When tetragonal Ba₈CuO₂₄W₃Y₄ (space group I4/mmm) is calculated with DFT (r2SCAN) (remark: has imaginary modes), the most imaginary phonon frequency is -57 cm-1 and the highest phonon frequency is 867 cm-1.
We ran DFT (r2SCAN) on monoclinic tantalum(V) oxide (space group C2) (remark: has imaginary modes) and found that its most imaginary phonon frequency is -147 cm-1, its highest phonon frequency is 843 cm-1 and its highest longitudinal phonon frequency at gamma is 831 cm-1.
When tetragonal Ag₃Cu₂F₇ (space group I4/mmm) is calculated with DFT (r2SCAN) (remark: has imaginary modes), the most imaginary phonon frequency is -704 cm-1.
When monoclinic Mn₂O₁₀P₃ (space group P2₁/m) is calculated with r2SCAN+U (remark: has imaginary modes), the most imaginary phonon frequency is -151 cm-1.
We ran DFT (r2SCAN) on hexagonal H₇Mg₃Mn (space group P6₃/mmc) (remark: has imaginary modes) and found that its most imaginary phonon frequency is -109 cm-1 and its highest phonon frequency is 1791 cm-1.
We ran r2SCAN+U on orthorhombic Cs₂F₇Fe₂O₈P₃ (space group Aea2) (remark: has imaginary modes) and found that its most imaginary phonon frequency is -42 cm-1, its highest phonon frequency is 1311 cm-1 and its highest longitudinal phonon frequency at gamma is 1311 cm-1.
We ran r2SCAN+U on trigonal strontium nickel niobate (space group P-3m1) (remark: has imaginary modes) and found that its most imaginary phonon frequency is -131 cm-1 and its highest phonon frequency is 861 cm-1.
We ran DFT (r2SCAN) on henmilite (B₂Ca₂CuH₁₂O₁₂) (remark: has imaginary modes) and found that its most imaginary phonon frequency is -306 cm-1, its highest phonon frequency is 3806 cm-1 and its highest longitudinal phonon frequency at gamma is 3806 cm-1.
We ran DFT (r2SCAN) on Rb2PbCr2O8 (space group R-3m) (remark: has imaginary modes) and found that its most imaginary phonon frequency is -56 cm-1, its highest phonon frequency is 1002 cm-1 and its highest longitudinal phonon frequency at gamma is 1002 cm-1.
When monoclinic Ca₄F₃Mg₄O₁₇P₄ (space group C2) is calculated with DFT (r2SCAN) (remark: has imaginary modes), the most imaginary phonon frequency is -41 cm-1, the highest phonon frequency is 1105 cm-1 and the highest longitudinal phonon frequency at gamma is 1103 cm-1.
We ran DFT (r2SCAN) on orthorhombic BaCa₂O₅Pt (space group Immm) (remark: has imaginary modes) and found that its most imaginary phonon frequency is -332 cm-1, its highest phonon frequency is 926 cm-1 and its highest longitudinal phonon frequency at gamma is 818 cm-1.
When cubic B₇Cu₃IO₁₃ boracite is calculated with DFT (r2SCAN) (remark: has imaginary modes), the most imaginary phonon frequency is -74 cm-1 and the highest phonon frequency is 1242 cm-1.
When tetragonal BiHfO₆Sn (space group P4₂nm) is calculated with DFT (r2SCAN) (remark: has imaginary modes), the most imaginary phonon frequency is -372 cm-1.
We ran r2SCAN+rVV10 on tetragonal In₂SeTe₂ (space group I4₁md) (remark: has imaginary modes) and found that its most imaginary phonon frequency is -10 cm-1, its highest phonon frequency is 236 cm-1 and its highest longitudinal phonon frequency at gamma is 234 cm-1.
When orthorhombic AsCu₂S₂Se (space group Cmc2₁) is calculated with DFT (r2SCAN) (remark: has imaginary modes), the most imaginary phonon frequency is -24 cm-1 and the highest phonon frequency is 323 cm-1.
We ran DFT (r2SCAN) on BaCa2F8 (space group C2/m) (remark: has imaginary modes) and found that its most imaginary phonon frequency is -122 cm-1 and its highest phonon frequency is 630 cm-1.
When triclinic zinc diphosphate (space group P-1) is calculated with DFT (r2SCAN) (remark: has imaginary modes), the most imaginary phonon frequency is -33 cm-1, the highest phonon frequency is 1240 cm-1 and the highest longitudinal phonon frequency at gamma is 1240 cm-1.
We ran DFT (r2SCAN) on monoclinic BiCuO₆Te (space group Pc) (remark: has imaginary modes) and found that its most imaginary phonon frequency is -115 cm-1.
When RaPa2S5 (space group I4/mcm) is calculated with r2SCAN+rVV10 (remark: has imaginary modes), the most imaginary phonon frequency is -37 cm-1.
When SrBiO3 (space group R-3) is calculated with DFT (r2SCAN) (remark: has imaginary modes), the most imaginary phonon frequency is -22 cm-1, the highest phonon frequency is 585 cm-1 and the highest longitudinal phonon frequency at gamma is 557 cm-1.
When orthorhombic CaF₅Pd (space group Immm) is calculated with DFT (r2SCAN) (remark: has imaginary modes), the most imaginary phonon frequency is -132 cm-1, the highest phonon frequency is 669 cm-1 and the highest longitudinal phonon frequency at gamma is 669 cm-1.
When rhombohedral F₆LaRh (space group R-3) is calculated with DFT (r2SCAN) (remark: has imaginary modes), the most imaginary phonon frequency is -20 cm-1, the highest phonon frequency is 604 cm-1 and the highest longitudinal phonon frequency at gamma is 604 cm-1.
When CaFeOS (space group P63mc) is calculated with DFT (r2SCAN) (remark: has imaginary modes), the most imaginary phonon frequency is -37 cm-1 and the highest phonon frequency is 671 cm-1.
When Pb2(HF2)(PF6)F2 (space group P-1) is calculated with r2SCAN+rVV10 (remark: has imaginary modes), the most imaginary phonon frequency is -23 cm-1, the highest phonon frequency is 1622 cm-1 and the highest longitudinal phonon frequency at gamma is 1622 cm-1.